{"compound": "LaPdTl", "space_group": "P-62m", "method": "r2SCAN", "ω_p (E ∥ a) [eV]": 2.8, "ω_p (E ∥ c) [eV]": 4.0}
{"compound": "WGe2", "space_group": "Pnma", "method": "r2SCAN", "ω_p (E ∥ a) [eV]": 1.5, "plasma energy ħω_p in the b direction [eV]": 1.8, "ω_p (E ∥ c) [eV]": 1.6}
{"compound": "Zr5CuBi3", "space_group": "P63/mcm", "method": "PBEsol+SOC", "Drude plasma frequency [eV]": 2.7, "r.m.s. band velocity at the Fermi level [×10⁶ m/s]": 0.35, "DOS at E_F summed over both spin channels [per eV per atom]": 0.49, "total e–ph coupling constant": 0.30, "transport electron-phonon coupling constant": 0.34, "energy below which phonons contribute 50% of the transport coupling constant λ_tr [meV]": 13}
{"compound": "TaNbMn2", "space_group": "P4/mmm", "method": "r2SCAN", "ω_p (E ∥ a) [eV]": 4.9, "ω_p (E ∥ c) [eV]": 4.9}
{"compound": "Ca2Cu2Ga", "space_group": "Immm", "method": "r2SCAN", "Drude plasma frequency [eV]": 4.5, "r.m.s. band velocity at the Fermi level [×10⁶ m/s]": 0.62, "DOS at E_F summed over both spin channels [per eV per atom]": 0.40, "total e–ph coupling constant": 0.32, "transport electron-phonon coupling constant": 0.33, "energy below which phonons contribute 50% of the transport coupling constant λ_tr [meV]": 13}
{"compound": "BaAuAl2", "space_group": "Cmcm", "method": "PBEsol+SOC", "ω_p (E ∥ a) [eV]": 4.4, "plasma energy ħω_p in the b direction [eV]": 3.1, "ω_p (E ∥ c) [eV]": 3.8}
{"compound": "TiP-type ZrAs", "method": "r2SCAN", "Drude plasma frequency [eV]": 2.9, "r.m.s. band velocity at the Fermi level [×10⁶ m/s]": 0.44, "ħω_ln [meV]": 17, "Allen–Dynes root-mean-square phonon frequency ω_2 [meV]": 20, "EPC constant λ × second moment of the phonon energy ⟨ω²⟩ [meV²]": 100, "energy below which phonons contribute 50% of the EPC constant λ [meV]": 18}
{"compound": "La4Rh7Bi6", "space_group": "Im-3m", "method": "r2SCAN", "Drude plasma frequency [eV]": 2.5, "r.m.s. band velocity at the Fermi level [×10⁶ m/s]": 0.31, "DOS at E_F summed over both spin channels [per eV per atom]": 0.57, "total e–ph coupling constant": 0.53, "transport electron-phonon coupling constant": 0.54, "energy below which phonons contribute 50% of the transport coupling constant λ_tr [meV]": 8.4}
{"compound": "Y2ZrN3", "space_group": "P-3m1", "method": "r2SCAN", "Drude plasma frequency [eV]": 4.7, "r.m.s. band velocity at the Fermi level [×10⁶ m/s]": 0.79, "ħω_ln [meV]": 36, "Allen–Dynes root-mean-square phonon frequency ω_2 [meV]": 43, "EPC constant λ × second moment of the phonon energy ⟨ω²⟩ [meV²]": 770, "energy below which phonons contribute 50% of the EPC constant λ [meV]": 49}
{"compound": "La2YO3", "space_group": "P-3m1", "method": "r2SCAN", "Drude plasma frequency [eV]": 4.7, "r.m.s. band velocity at the Fermi level [×10⁶ m/s]": 0.53, "DOS at E_F summed over both spin channels [per eV per atom]": 0.48, "total e–ph coupling constant": 0.92, "transport electron-phonon coupling constant": 1.00, "energy below which phonons contribute 50% of the transport coupling constant λ_tr [meV]": 15}
{"compound": "Ti3AuC", "space_group": "Pm-3m", "method": "r2SCAN", "Drude plasma frequency [eV]": 2.8, "r.m.s. band velocity at the Fermi level [×10⁶ m/s]": 0.35, "DOS at E_F summed over both spin channels [per eV per atom]": 0.36, "total e–ph coupling constant": 0.20, "transport electron-phonon coupling constant": 0.24, "energy below which phonons contribute 50% of the transport coupling constant λ_tr [meV]": 26}
{"compound": "Y3Rh2AgIn3", "space_group": "P-62m", "method": "r2SCAN", "Drude plasma frequency [eV]": 4.2, "r.m.s. band velocity at the Fermi level [×10⁶ m/s]": 0.50, "DOS at E_F summed over both spin channels [per eV per atom]": 0.57, "total e–ph coupling constant": 0.44, "transport electron-phonon coupling constant": 0.48, "energy below which phonons contribute 50% of the transport coupling constant λ_tr [meV]": 12}